Simulation summary

r2SCAN on HSE06 geometries run on wurtzite GaN (P63mc), Fe on Ga's site next to interstitial Li, charge +1, spin 5/2, about Cs symmetry, nucleus: Ga with 4 N at 1.94 to 1.95 Å, 3.2 Å from the atom with the most spin, mean of 2 alike finished: quadrupole coupling eQVzz/h of ⁶⁹Ga = -2.67 MHz, net spin on the atom (in its Voronoi cell) = 0.011 electrons
r2SCAN on HSE06 geometries run on β-gallia (C2/m), Re atom occupying a Ga lattice site, charge +2, spin 1, on the Ga site with 6 O at a mean 2.00 Å, about C1 symmetry, nucleus: Ga with 6 O at 1.90 to 2.18 Å, 3.14 Å from the atom with the most spin finished: quadrupole coupling eQVzz/h of ⁶⁹Ga = 11.9 MHz, net spin on the atom (in its Voronoi cell) = 0.013 electrons
r2SCAN on HSE06 geometries run on indium gallium zinc oxide (P2/m), Re atom occupying a Ga lattice site, Ga and Zn ordered in rows, charge +1, spin 3/2, about C1 symmetry, nucleus: Ga with 4 O at 1.88 to 1.92 Å, 3.18 Å from the atom with the most spin finished: quadrupole coupling eQVzz/h of ⁶⁹Ga = -11.5 MHz, net spin on the atom (in its Voronoi cell) = 0.015 electrons